First-principles data

[phonons alone in r2SCAN, at 300 K] Ir3P2Sc3Si in P-62m, #189: mean free path of electrons at 300 K in r2SCAN = 4.8 nm
[HSE06] cubic BaO3Zr: calculated least direct gap = 4.98 eV; vs observed: smallest direct gap 5.3 eV (cubic perovskite, Γ-Γ)
[r2SCAN+rVV10] F3Sb in P212121, #19: energy of formation = -2.5 eV/atom; vs observed: F3Sb (orthorhombic, Ama2): formation enthalpy -915.5 kJ/mol (298 K)
[HSE06] Rb2Ca2Si3O9 in Pc: calculated least direct gap = 5.81 eV
[r²SCAN] In2MgSe4 in R-3m, #166: mean electron mass = 0.18 m_e
[r²SCAN] Mo11V in Immm, #71: net moment = 0.0 μB/atom
[r²SCAN] CoGeHLa in P4/nmm, #129: volume = 16 Å³/atom
[r²SCAN] GaLiZn2 in Fm-3m, #225: share of sunlight that a flat surface absorbs = 27 %, plasmonic quality −ε1/ε2 at 800 nm = 0.00, reflectance at 800 nm = 61 %, transmittance of daylight through a film 10 nm thick = 6 %, contrast of the reflectance between polarisations at 800 nm = 0 points, ratio of the second-greatest to the greatest of the three principal plasma energies = 1
[LDA] ZrBeB4 in Cmmm: reflectance at 58.4 nm by TDDFT = 29.2 %, reflectance at 30.4 nm by TDDFT = 3.01 %, depth of absorption at 58.4 nm by TDDFT = 10.1 nm, depth of absorption at 30.4 nm by TDDFT = 12.2 nm
[HSE06] BrSe2Tl5 in I4/mcm, #140: calculated band gap = 0.5 eV
[r2SCAN+rVV10] Cl6HgPd in R-3c, #167: energy of formation = -0.6 eV/atom
[G0W0 with spin-orbit coupling] BaHg2O2 in Cmcm, #63: calculated band gap = 2.9 eV